Calculated properties

monoclinic Na1 Si1 (C2/c, No. 15) | r²SCAN | density 1.79 g/cm³ | energy above competing phases -62 meV/atom | cohesive energy 2.94 eV/atom